theta-Al2O3 (space group C2/m), vacancy of Al, charge +2, spin 3/2, on the Al site with 4 O at a mean 1.77 Å, about C1 symmetry, nucleus: Al with 6 O at 1.78 to 2.10 Å, part of the defect, 3.49 Å from the atom with the most spin
functional: DD-PBE0 on HSE06 geometries
remark: a lower, rearranged state exists; the state is in doubt; the ground state is unsure
quadrupole coupling eQVzz/h of ²⁷Al: -10.4 MHz
net spin on the atom (in its Voronoi cell): -0.013 electrons